Calculations on Al(CH₃CH(CH₂)CH₃)3* + TiCl₄* → Al(CH₃CH(CH₂)CH₃)3Cl* + TiCl₃* on the Al-terminated Al₃Ti(110) surface with rev-vdW-DF2 (remark: this method puts whole depositions too far uphill) yield a reaction energy with each species adsorbed separately of 0.32 eV.

With transition-state theory on ωB97M-V//r2SCAN+rVV10, we obtain for the reaction O-Hf(C5H5)(NMe2)2* + H2 → O-HfH(C5H5)(NMe2)* + HNMe2 (co-reactant's ligand exchange; following O-H* + HfCp(NMe2)3 → O-Hf(C5H5)(NMe2)2* + HNMe2; the grafted Hf is bonded to one O of the surface) on α-cristobalite SiO2(101) with 4.9 single silanols per nm² (1.63 nm² cell) (remark: r2SCAN+rVV10 missed its lab check on barriers; a lower path may exist) a log10 of the rate in s⁻¹ per unoccupied site for gas-phase reactant at 1 Torr crossing the barrier at 100 °C of -11.4, a log10 of the rate in s⁻¹ per unoccupied site for gas-phase reactant at 1 Torr crossing the barrier at 200 °C of -8.1, a log10 of the rate in s⁻¹ per unoccupied site for gas-phase reactant at 1 Torr crossing the barrier at 300 °C of -6.0 and a log10 of the rate in s⁻¹ per unoccupied site for gas-phase reactant at 1 Torr crossing the barrier at 400 °C of -4.5.

With r2SCAN-D4//PBE0-D3(BJ), we obtain for the gas-phase reaction AlH2(Me-amd) → AlH(CH3NC(CH2)NCH3) + H2 (Me-amd: N,N'-dimethylacetamidinate) (remark: the same calculation in ωB97M-V missed its lab check) a reaction enthalpy ΔrH at T = 298 K of 157.4 kJ/mol.

With a mean-field microkinetic model on RPBE//rev-vdW-DF2 (worse than guessing on published processes), we obtain for thermal ALD of Mo on Mo(110) from Mo(C6H6)2, then CH3CH(CH3)OH (doses: 10 Pa for 2 s then 100 Pa for 10 s, with 5 s purges) (remark: this model missed its lab check; the model has no sink for the precursor's carbon, so any that stays limits growth; unlimited, CVD-like growth from an endless supply of gas, with solid Mo2C favoured) a net Mo loading per cycle at T = 100 °C of 7.7 atoms/nm².